Compound  Symmetry  System  Method  Remark  Energy per atom referenced to the C2 atomic arrangement [meV/atom]
Ag₂Al₂STe₃  P1  P1 chemical order, 42% hetero-pairs  DFT-LDA  doubtful: it includes the strain energy of another functional's geometry  7.955
Li₂InGaSe₂Te₂  P1  -  hybrid DFT (HSE06)  -  42.45
Y₃LuS₄Te₂  P1̄  P1̄ chemical order, 43% hetero-pairs  optB88-vdW  doubtful: it includes the strain energy of another functional's geometry  0.615
YInCl₆  C2/c  -  PBEsol0  doubtful: it includes the strain energy of another functional's geometry  -6.525
Ag2HgGeSe2Te2  P1  P1 order with 67% unlike pairs  ωB97X  doubtful: it includes the strain energy of another functional's geometry  -10.71
YScN₂  C2/m  -  hybrid DFT (HSE06)  doubtful: it includes the strain energy of another functional's geometry  -0.426
SrAu2GeS2Se2  P1  -  hybrid DFT (HSE06)  doubtful: the cells may differ in a second way, such as a distortion that only some of them made, so their differences needn't come from the stated change  -14.32
HgZn2Cd2STe4  P1  P1 order with 67% unlike pairs  DFT (r2SCAN)  -  -0.671
Cd2Si2PAs3  P1  P1 order with 58% unlike pairs  DFT (r2SCAN)  -  109.6
As₂SO₂  P1  P1 chemical order, 56% hetero-pairs  PBEsol+D3(BJ)  doubtful: it includes the strain energy of another functional's geometry  -15.79
Mg₂Ge₂P₃As  C2  P1 chemical order, 67% hetero-pairs  DFT-LDA  doubtful: it includes the strain energy of another functional's geometry  0.012
Mg₂Cd₂TeSe₃  Cm  -  DFT (r2SCAN)  -  0.653
Li2PbSnS2Se2  P-42m  P2 order with 67% unlike pairs  DFT (PBEsol)  -  9.097
KAlSeS  P1̄  P1̄ chemical order, 71% hetero-pairs  TM  doubtful: it includes the strain energy of another functional's geometry  0.182
Cu₂HgSnSe₂Te₂  P1  P1 chemical order, 50% hetero-pairs  DFT-LDA  doubtful: it includes the strain energy of another functional's geometry  48.80
MgLi₂SiS₂Se₂  Fmm2  -  DFT (r2SCAN)  doubtful: it includes the strain energy of another functional's geometry  4.705
Y₃Sc₃C₂  C2/m  C2/m chemical order, 61% hetero-pairs  TM  doubtful: it includes the strain energy of another functional's geometry  -8.922